[HSE06@PBE] InAl2As3 (space group P3m1): calculated smallest direct gap = 1.560 eV
[revPBE] yttrium niobate (001) (space group P2/c), 13.1 Å film: ionization potential = 7.06 eV